First-principles data

When an Al_Ge center (2-fold site) in Ge2STe (Pm) (biaxially strained by +0.8% in the ordered crystal's own (001) plane, 1 out of 16) is calculated with GGA-PBE (remark: doubtful: the moment doesn't fit the electron count, so bands are partly filled on this k-mesh), the net magnetic moment of the simulation cell (spin only) is 0.598 Bohr magnetons and the maximum spin magnetic moment on a single atom is 0.069 Bohr magnetons.

When a N_O center in yttrium monoaluminate (YAlO3) (R-3c) (with 8.33% nitrogen) is calculated with r²SCAN, the net magnetic moment of the simulation cell (spin only) is 0.998 Bohr magnetons.

We ran r²SCAN on the (10-10) surface of Hg3Zn2CdS3Se3 (P31m) (12.4 Å film) and found that its surface energy is 0.26 J m⁻².

We ran GGA-PBEsol on a neutral Zn_Si center (site 2 of 2) in zinc metasilicate (ZnSiO3) (Imm2) (30-atom supercell, referenced to the pure elements) and found that its formation enthalpy is 7.26 eV.

When a Mg_In center (site 2 of 2) in Al2As5In3 (Cm) (site fraction 1/9) is calculated with r²SCAN, the theoretical widest gap in the density of states around EF is 0.903 eV and the theoretical HOMO-LUMO energy gap ΔEHL is 0.000 eV.

We ran GGA-PBEsol on Ge4Se3Te (R3m) and found that its modulus of rigidity (Hill average) is 28.83 GPa, its VRH Young's modulus is 71.32 GPa, its single-crystal elastic constant C11 is 103.3 GPa, its single-crystal elastic constant C12 is 25.50 GPa, its single-crystal elastic constant C13 is 28.82 GPa and its single-crystal elastic constant C33 is 52.52 GPa.

We ran GGA-PBE on Zr2SnGeO8 (I-42m) and found that its ΘD (elastic) is 468.5 K.

We ran GGA-PBE on the (10-10) surface plane of GeTiW (P-62m) (slab thickness = 18.2 Å) and found that its WF is 4.28 eV.

When the (010) surface plane of PdPtSe4 (P21/c) (slab thickness = 8.9 Å) is calculated with GGA-PBE (remark: doubtful: it includes the strain energy of another functional's geometry), the surface energy is 0.49 J m⁻².

When Bi3SbTe6 (Cm) is calculated with HSE, the theoretical Eg (direct) is 0.439 eV.

We ran GGA-PBE on Sn2PbGe3Si4 (Pm) and found that its enthalpy of formation is 0.19 eV/atom.

When the (11-20) surface plane of ferroelectric lithium metatantalate (slab thickness = 5.2 Å) is calculated with GGA-PBE, the EA is 2.42 eV.